Simulation summary

formula & case & functional & remark & result \\
\hline
a-InGaZnO (In:Ga:Zn = 1:3:2) & O atom (neighbours Zn at 1.90 Å (which has 4 O), Zn at 1.90 Å (5 O), Zn at 1.98 Å (4 O), Ga at 2.26 Å (5 O); 3.98 Å from the defect) with the most spin in its sphere at interstitial H (charge 0; as H on metal; nearest metals Zn at 1.6 Å, In at 2.2 Å, Ga at 2.5 Å, Ga at 3.1 Å and Ga at 3.2 Å) & HSE06 on r2SCAN geometries & a learned potential made the glass; the structure isn't a minimum in HSE06; this form is never the stable one in HSE06 & local s spin magnetization inside the PAW sphere 0.004 electrons; p-projected spin density integrated over the atomic PAW sphere 0.207 electrons \\
aqueous [Ru(C2H4N4)(H2O)5]³⁺ & octahedral, doublet, ligand bound by 1 ring N, protonated at ring N; ligand, in any protonation state: 3-amino-1,2,4-triazole & ωB97M-V/SMD//B3LYP-D4 with no outer waters & - & IAO charge on Ru 1.37 e; intrinsic atomic orbital charge on the 3-amino-1,2,4-triazole ligand 0.49 e; mean IAO partial charge on the H₂O ligands 0.23 e; net atomic charge of the most positive H from IAO population analysis 0.456 e; atomic spin population of ruthenium 0.88 \\
gas-phase dissociative electron attachment e⁻ + P(OMe)3 → P(OMe)2⁻ + OCH3 & - & CCSD(T)//ωB97X-D3(BJ) & not checked against measurements & minimum energy thermochemically required for the reaction at 0 K 3.42 eV \\
sinoite (Si2N2O) & vacant oxygen site (Va_O), charge +1, spin 1/2, about Cs symmetry, nucleus: Si with 1 O at 1.62 Å and 3 N at 1.71 to 1.75 Å, 3.0 Å from the atom with the most spin, mean of 2 alike & PBEsol on HSE06 geometries & this charge is never the stable one & Voronoi spin population of the atom 0.005 electrons \\
gas-phase reaction Mg(dmp)2 → Mg(dmp) + dmp & dmp: 3-dimethylaminopropyl & a collision-limit estimate on r2SCAN-D4//PBE0-D3(BJ) & not checked against measurements & log₁₀ of the upper-bound high-pressure-limit rate coefficient in s⁻¹ at 200 °C -10.8; log₁₀ of the upper-bound high-pressure-limit rate coefficient in s⁻¹ at 300 °C -5.1; log₁₀ of the upper-bound high-pressure-limit rate coefficient in s⁻¹ at 400 °C -1.2 \\
dissociative ionization of gaseous SiF2(NH2)2 to SiF2(NH2)⁺ + NH2 + 2e⁻ by electron impact & - & CCSD(T)//ωB97X-D3(BJ) & not checked against measurements & minimum energy thermochemically required for the reaction at 0 K 12.58 eV \\
polar orthorhombic (Pca21) HfO2 with Ca on 3.12% of the cation sites and compensating vacancies on 1.56% of the O sites & (001) film at -3% biaxial strain, one quasi-random Hf31CaO63 cell & r2SCAN+rVV10 & - & Z*(Ca), mean 2.58 e; Z*(Hf), mean 5.18 e; Z*(O), mean -2.59 e \\
bare tungsten(110) & reaction HfCl4 → HfCl3* + Cl* at a full inhibitor layer of 1-hexyne (bound by BuCCH → C6H9* + ½ H2; 5.4 per nm²), less one molecule per cell,, 1.48 nm² supercell & optB88-vdW//r2SCAN+rVV10 & not checked against measurements; other bonds change too & ΔE, separated reactants → adsorbed products -0.04 eV \\
amorphous TiO2 surface with an OH density of 4.1 nm⁻² & reaction HfI4 → HfI3* + I*, 1.46 nm² supercell & rev-vdW-DF2//r2SCAN+rVV10 & r2SCAN+rVV10 missed its lab check on barriers; one patch of a glass that a learned potential made & energy barrier with respect to the adsorbed state 0.76 eV; transition-state level, with the zero of energy at the separated reactants -1.08 eV \\
rutile TiO2 with 2 Ti replaced by Al and 1 oxygen vacancy in a supercell of 8 formula units & epitaxial (110) film at a biaxial strain of 0%, most stable of the arrangements tested, Cm phase & DD-PBE0 on r2SCAN+rVV10 geometries & not checked against measurements & calculated band gap 3.8 eV \\
Zr(NMe2)4 adsorbed on bare CoSi2(111), ending in a Si-Co-Si trilayer & intact molecule, surface coverage 0.91 nm^-2 & vdW-DF2 & not checked against measurements & energy of adsorption, negative when adsorption is favorable -1.62 eV \\
amorphous InGaZnO4 (cooled at 270 K/ps) & O atom (neighbours In at 2.09 Å (which has 3 O), In at 2.09 Å (6 O), In at 2.12 Å (6 O); 2.88 Å from the defect) at an O vacancy holding one H (charge 0; as H on metal; the missing O was bonded to 1 In, 1 Ga and 2 Zn; nearest metals Ga at 1.9 Å, Zn at 2.4 Å, Zn at 2.5 Å, In at 2.9 Å and Ga at 3.4 Å) & r2SCAN & a learned potential made the glass; this form is never the stable one in HSE06 & local s spin magnetization inside the PAW sphere 0.006 electrons; p-projected spin density integrated over the atomic PAW sphere 0.053 electrons \\
β-Si3N4(0001) with 6.0 F and 6.0 NH per nm² & recoil ejection of SiF from the surface, kick along the outward normal to the group SiF as a whole, which has 3 Si-N bonds to the surface and whose Si lies 1.28 Å below the highest atom, 1.50 nm² cell at 0 K & RPBE on r2SCAN geometries & not checked against measurements & energy to remove a neutral SiF fragment to infinity without any relaxation 11.87 eV \\
an isolated pair of neutral Cd and Au atoms & lowest electronic state found, relative to the separate atoms & scalar-relativistic MP2 & not checked against measurements & interaction potential at an internuclear distance of 0.9 Å 486.7 eV; interaction potential at an internuclear distance of 1 Å 310.6 eV; interaction potential at an internuclear distance of 1.1 Å 201.1 eV; interaction potential at an internuclear distance of 1.2 Å 131.6 eV; interaction potential at an internuclear distance of 1.3 Å 86.38 eV; interaction potential at an internuclear distance of 1.4 Å 56.32 eV \\
fragmentation of surface-bound [Al(N(CH3)2)2(acac)] into Al(N(CH3)2)2 and acac adsorbates on the aluminum/cobalt-terminated (110) facet of CoAl & acac: acetylacetonate & RPBE//rev-vdW-DF2 & this method puts whole depositions too far uphill & ΔrE for separately adsorbed species 0.23 eV \\
the aqueous cleavage of the Si-O bond of SiF3-OSiH3 (a cluster model of SiO2) by water (helped by H2SO4) & 3 further explicit waters, etchant at 1 mol/L, its parts already together, associative path & ωB97M-V/SMD//B3LYP-D4 & this method missed its lab check; no saddle was found, so a constrained structure stands in for it & Gibbs free energy of the fourth transition state (Si-O bond cleavage) relative to the separated reactants at 25 °C 44.9 kJ mol⁻¹ \\